Calculated properties

Y₂Zn₂Te (space group R-3m) by r2SCAN -> D_calc 5.98 g/cm^3, ΔE vs. competing phases 5 meV/atom, E_coh per atom 3.59 eV atom⁻¹, DOS at EF 0.76 per eV per atom
InGe₂SbTe₅ (space group P3m1), non-spin-polarized by r2SCAN+rVV10 -> D_calc 6.32 g/cm^3, E_coh per atom 3.05 eV atom⁻¹, DOS at EF 0.071 per eV per atom [experiment: InGe2SbTe5 (trigonal, P-3m1): density 6.4356 g/cm³ (X-ray density from lattice parameters)]
SrAg₄Al₆ (space group P-6m2) by r2SCAN -> D_calc 5.48 g/cm^3, ΔE vs. competing phases 17 meV/atom, E_coh per atom 3.33 eV atom⁻¹, DOS at EF 0.27 per eV per atom
CdZn4TeSe4 (space group I-4m2) by r2SCAN+rVV10 -> D_calc 5.51 g/cm^3, ΔE vs. competing phases 35 meV/atom, E_coh per atom 2.87 eV atom⁻¹
Ni₅MnO₄(BO₃)₂ (space group Pmc2₁) by r2SCAN+U -> D_calc 5.28 g/cm^3, ΔE vs. competing phases 3 meV/atom, DOS at EF 0.19 per eV per atom
Ir₇Zn (space group Fm-3m) by r2SCAN -> D_calc 20.74 g/cm^3, ΔE vs. competing phases 16 meV/atom, E_coh per atom 6.46 eV atom⁻¹, DOS at EF 0.75 per eV per atom
Ga2Te3 (space group Cc) by r2SCAN -> D_calc 5.41 g/cm^3, ΔE vs. competing phases -3 meV/atom, E_coh per atom 2.90 eV atom⁻¹ [experiment: Ga2Te3 (F-43m): cohesive energy 3.04 eV per atom (heats of formation); Ga2Te3 (cubic, F-43m): density 5.57 g/cm³ (298 K)]
Pt₂CdH₂ (space group I4/mmm) by r2SCAN -> D_calc 14.79 g/cm^3, ΔE vs. competing phases 156 meV/atom, E_coh per atom 3.44 eV atom⁻¹, DOS at EF 0.17 per eV per atom